Simulation summary

a collision-limit estimate on CCSD(T)//PBE0-D3(BJ) with Lindemann falloff gives the gas-phase reaction MoO2Cl → MoOCl + O (remark: not checked against measurements) a lg(k_upper / s⁻¹) at 300 °C, 100 Pa of N₂ of -40.8.
rev-vdW-DF2 predicts that AlCl₃ on the bare silver (111) surface (coverage 0.87 × 10¹⁴ cm⁻², molecular state) (remark: the same calculation in r2SCAN+rVV10 missed its lab check; counts from the monomer, though the vapour can be largely dimers) has an adsorption energy E_ads (negative = exothermic) of -1.05 eV.
r²SCAN+rVV10 predicts that the removal of one surface atom as SiF4(g) on β-Si3N4(0001) with 6.0 F and 6.0 NH per nm², after replacing 0.7 N per nm² by 3 F each (1.50 nm² cell) (remark: not checked against measurements; a rebuilt layer, which a real surface needn't reach; an upper bound) has an E_removal (easiest site found, any ligands from the surface) of 4.29 eV.
r²SCAN+rVV10 gives free-standing pristine graphene a work function of 4.26 eV.
PBE0-D3(BJ) gives the gas-phase reaction GeMe3(NEtMe) → GeMe3(NHMe) + C2H4 (remark: not checked against measurements) an enthalpy of activation at 298 K (one step) of 251.4 kJ/mol and a ΔS^‡ for one step at 298 K, 1 bar of -1 J/(mol K).
ωB97M-V//ωB97X-D3(BJ) predicts that the gas-phase dissociation SiF4(PMe3)⁺ (in loosely held pieces) → SiF3(PMe3) + F⁺ (remark: not checked against measurements) has an E_diss at 0 K of 16.17 eV.
rev-vdW-DF2//r²SCAN+rVV10 predicts that the etch step (*Si)2(*SiH)SiH + HF(g) + HF(g) → (*Si)2(*SiH)SiF + HF(g) + H2(g) (HF replacing H, with a second HF as the proton's relay) on Si(100)-(2×1) slab fully H-capped at the dimers, one H per dimer atom (1.18 nm² surface cell) (remark: r2SCAN+rVV10 missed its lab check on barriers) has a barrier height measured from the adsorbed state of 1.05 eV, an ETS relative to the separated reactants of 0.57 eV and a backward barrier from the adsorbed product state of 1.94 eV.
LC-ωPBE-D3(BJ)/SMD//B3LYP-D4 gives Si–O bond cleavage in SiF₃-OSiH₃ (SiO₂ cluster model) by two HF molecules in aqueous solution (extra explicit H2O: 3, etchant: 1 mol/L, preassociated, mechanism: associative) (remark: this method missed its lab check) a Gibbs free energy change from the separated reactants to the product complex at 25 °C of 5.1 kJ/mol.
rev-vdW-DF2//r²SCAN+rVV10 gives the reaction Te (adatom) + As (top layer) → Te (top layer) + As (adatom) (an adatom's exchange into the top layer) on bare GaAs(110) surface (1.35 nm² surface cell) (remark: not checked against measurements) an energy of reaction of 0.08 eV.
DFT-r2SCAN gives Co substituting for Si at the coincidence interface of B20 CoSi(001) with TiN(001) (most stable site, 0.77 nm² per antisite atom, 4:9 coincidence of surface unit cells, 0° in-plane rotation, strain in TiN of -2.4% and -2.4%) (remark: an idealized interface, with no sites tried inside the TiN; the host has moments that may be an artifact; the interface was relaxed in a higher electronic state) a Voronoi-partitioned volume per atom for the Co antisite atom of 12.1 Å³.
DFT-r2SCAN gives an O atom (bonded to 1 In and 3 Zn at 1.92 to 2.34 Å) in amorphous multicomponent oxide with In, Ga and Zn cations in a mole ratio of 1:1:2 (sample 5, generated by quenching, no defect introduced) (remark: such values missed their lab check; a learned potential made the glass) a C_Q(¹⁷O) of 3.38 MHz and an electric-field-gradient (EFG) asymmetry η of 0.51.
ωB97M-V//ωB97X-D3(BJ) predicts that gaseous TiCl(NH2) (name: amidochlorotitanium) has a Ti 3d character of the orbital vacated on vertical ionization of 54 %, a Ti 4s character of the orbital vacated on vertical ionization of 38 % and a root-mean-square orbital radius r_rms of the electron removed by vertical ionization of 1.5 Å.
RPBE gives a Mo-vacancy complex (Mo_Ta–Va_Ta) in body-centered cubic tantalum metal (most stable configuration on the diffusion path) (remark: the same calculation in PBEsol missed its lab check) a V_rel of -11.1 Å³.
DFT-r2SCAN gives orthorhombic antipolar HfO₂ (space group No. 61, Pbca) containing lutetium on 6.25% and niobium on 6.25% of its cation sites (zero stress, one Hf₂₈Lu₂Nb₂O₆₄ special quasirandom structure (SQS)) (remark: not checked against measurements) a shortest lattice parameter of the pseudocubic cell of 5.010 Å, a pseudocubic lattice parameter bpc, with apc ≤ bpc ≤ cpc of 5.068 Å and a long-axis lattice parameter of the pseudocubic cell of 5.231 Å.
ωB97M-V/SMD//B3LYP-D4 gives the first intermediate in the aqueous cleavage of the Si-N bond of Si(NH2)3-NHSi(CH3)3 (a cluster model of SiCN) by F⁻ (3 further explicit waters, etchant at 1 mol/L, associative path; at this point: adduct) a Wiberg bond order (WBO) of the silicon–nitrogen bond to the leaving group of 0.73, a central Si atomic charge (IAO) of 1.73 e, an IAO charge on the leaving N of -1.16 e and a Wiberg bond index (WBI) for the new Si-F bond of 0.42.
PBE0-D3(BJ)//ωB97X-D3(BJ) predicts that the EI fragmentation TaF₅(PH₃) + e⁻ → [PH₃]⁺ + TaF₅ + 2e⁻ (gas phase) (remark: not checked against measurements) has a thermodynamic threshold (T = 0 K) of 10.30 eV.
r²SCAN+rVV10 gives the band of the Al-O stretch of OH bonded to two Al (mixed with the bend of OH bonded to two Al; motion of the slab's own bonds; 5 modes per cell) at the reacting site before the step O-H* + O-HfCl3* → (O)2HfCl2* + HCl (earlier: HfCl4 binds at O-H and loses Cl as HCl) on hydroxylated α-Al2O3(0001), with 15.3 bridging OH per nm² (1.4 nm² cell) (remark: such values missed their lab check in r2SCAN+rVV10; less sure, as it couples to atoms that were held) an intensity-weighted average harmonic wavenumber of 697 cm^-1 and a harmonic freq. (deuterated, H → D) of 683 cm^-1.
HSE06 ΔSCF on r²SCAN geometries gives an O atom (neighbours Ga at 1.90 Å (which has 4 O), Zn at 1.99 Å (4 O), Zn at 2.19 Å (5 O), In at 2.25 Å (6 O)) in amorphous InGaZnO4 (cooled at 3 K/ps) (defect-free, quenched sample 2) (remark: not checked against measurements; a learned potential made the glass) an O 1s core-level binding energy shift relative to the O average in the defect-free film of 0.45 eV.
DFT-PBEsol predicts that the B step (close-packed, with a triangular microfacet) on the (111) surface of cobalt disilicide (structure: fluorite (C1), reconstruction: none, terrace termination: full Si-Co-Si layer, step height: one layer, vicinal surface: (110), terrace width: 4.3 Å, edge termination: third lowest in PBEsol energy at mid-range μ, least coordinated atom: Co (CN 4), Si deficiency relative to bulk and terraces: 1 per period, reported site: Co (CN 7, cutoff 2.76 Å)) has an atomic shift from the bulk-truncated position perpendicular to the vicinal plane (positive toward the vacuum) of 0.10 Å, a mean bond strain with respect to the bulk crystal of 0.8 % and an occupied d-band center relative to the Fermi level of -2.23 eV.
r²SCAN+rVV10 predicts that the reaction Si-C + H2 → Si-H + H-C of one molecule with one Si-C bond in amorphous silicon oxycarbide with 9% C and no H (modelled as Si42C10O64) (at one 2.05 Å bond picked for a low transition state, with the attacked Si bonded to 2 O and 2 C, and the leaving C to 4 Si at angles of 100°, 101° and 113° to the bond) (remark: barely checked against measurements; the glass is a bond-switching model; other bonds change too; probably about 0.2 eV too low, to judge by coupled cluster on molecules) has a reaction barrier measured from the free molecule and the empty glass of 1.45 eV and an energy barrier relative to the most stable pre-reaction complex at the bond of 1.56 eV.
r²SCAN ΔSCF predicts that an O atom (bonded to 2 Hf at 2.05 to 2.12 Å and 2 Ta at 2.27 to 2.49 Å; 1.8 Å into the monoclinic HfO2(001) from the electrode's outer plane) in a stack of monoclinic HfO₂(001) sandwiched between TaN(001) electrodes (remark: atoms' shifts narrowly missed their lab check; one small model of the interface; the stack has a lower, rebuilt form; the shift's zero is unsure by a few tenths of an eV) has an O 1s XPS chemical shift referenced to the average binding energy of sites 3 to 5.5 Å from the metal in monoclinic HfO₂(001) of -0.24 eV.
DFT-r2SCAN gives HfO₂:Sc (Pca2₁, 6.25% cation-site substitution, 1.56% of O sites vacant for charge balance) ((111) layer strained biaxially by -3%, random alloy modelled by a single Hf₃₀Sc₂O₆₃ SQS, no domain walls, long axis as 1 and polarization direction as 3, fluorite taken as the nonpolar reference) (remark: not checked against measurements) a stiffness tensor element c44 of 92 GPa, a stiffness tensor element c55 of 96 GPa and a stiffness tensor element c66 of 135 GPa.
r²SCAN on r²SCAN+rVV10 geometries gives a surface Si atom (bonded to 3 O, and to C of the adsorbate; 1.4 Å below the adsorbate-free surface's top heavy atom) beside reacted AlEt3 (split into C4H10Al (on O) and C2H5 (on Si)) on dried amorphous SiO₂ surface with strained, exposed Si and a free OH density of 1.4 nm⁻² (at a coverage of 0.69/nm²) (remark: one small patch, and a learned potential made the glass; the surface is metastable, as it has a lower form; other products may be lower) a net Bader charge of the silicon atom in the ground state of 3.12 e and a Bader charge of Si with the core hole (hole charge included) of 3.00 e.
PBEsol + Boltzmann transport with electron-phonon scattering predicts that hexagonal NbAu₂ (space group P6/mmm) (remark: the same calculation in r2SCAN missed its lab check on Hall coefficients for a constant mean free path; the lattice has imaginary phonons at 295 K in one or more functionals; so anisotropic that a polycrystal's value can lie far from the mean; the phonons aren't converged) has an ordinary low-field Hall coefficient RH for B ∥ a at 295 K (negative for electrons) of 0.976 ×10⁻¹⁰ m³/C, a weak-field ordinary Hall constant at 295 K for a c-axis field (positive if hole-like) of 15.8 ×10⁻¹⁰ m³/C, a direction-averaged ordinary low-field Hall coefficient RH at 295 K (negative for electrons) of 5.91 ×10⁻¹⁰ m³/C and a phonon-limited Hall mobility at 295 K from direction-averaged transport coefficients of 37 cm²/Vs.